Computed values

Crystal & Space group & System & Theory & Result \\
\hline
Ni$_2$LaSi & R$\bar{3}$m & - & SCAN & mean density of states in a window of roughly ±0.2 eV centred on E$_F$ 0.593 states/eV per atom; average electron speed at the Fermi level 4.684 10⁵ m/s \\
Pb$_2$SSe & P4/mmm & +3% [001] uniaxial strain & MACE-MPA-0 (machine-learned potential) & softest optical mode frequency at q = 0 (negative if unstable) -71.09 cm^-1 \\